DFT results

cadmium diphosphide (CdP₂) (space group I4₁22), conduction electrons
functional: HSE06 with spin–orbit coupling
highest power factor over relaxation time (300 K): 4.7 ×10¹⁰ W/(m K² s)
highest power factor over relaxation time (600 K): 16 ×10¹⁰ W/(m K² s)
highest power factor over relaxation time (900 K): 32 ×10¹⁰ W/(m K² s)

SbZr (space group P2₁3)
functional: r2SCAN
resistivity rise at 300 K: 0.36 % per K
resistivity at 77 K: 3.6 μΩ cm
resistivity of 8nm wire along best of three axes at 300 K: 44 μΩ cm
current weighted mean free path at 300 K: 8.6 nm
Drude lifetime at 300 K: 14 fs
electronic thermal conductivity by Wiedemann Franz at 300 K: 32 W/(m K)

Ag₂BiScSe₄ (space group P2/m), conduction electrons
functional: HSE06 with spin–orbit coupling
Seebeck coefficient at 900 K (doping 1e+18 per cm³): -380 μV/K
Seebeck coefficient at 900 K (doping 1e+19 per cm³): -452 μV/K
Seebeck coefficient at 900 K (doping 1e+20 per cm³): -271 μV/K
Seebeck coefficient at 900 K (doping 1e+21 per cm³): -106 μV/K

NaGeNbO5 (space group P21/c)
functional: HSE06
electronic permittivity: 3.56
refractive index: 1.89
birefringence: 0.093
reflectance below the gap: 0.094
electronic polarisability: 11.3 Å³ per formula unit